First-principles data

formula, symmetry, system, theory, result
CoAuO₂, "R3̄m, No. 166", -, DFT-PBEsol, volume 11 Å³/atom
InLiO₂, "R3̄m, No. 166", -, MACE-MPA-0 (machine-learned potential), lowest optical phonon at the zone centre (negative if imaginary) 77.18 cm⁻¹
IrCs₂ClBr₅, "I4mm, No. 107", -, DFT-r2SCAN, lowest optical phonon at the zone centre (negative if imaginary) -86.22 cm⁻¹
Sc₂Te₃, "C2/c, No. 15", external pressure of 2 GPa, BEEF-vdW, density of states within about 0.2 eV of the Fermi level 0.050 states/eV per atom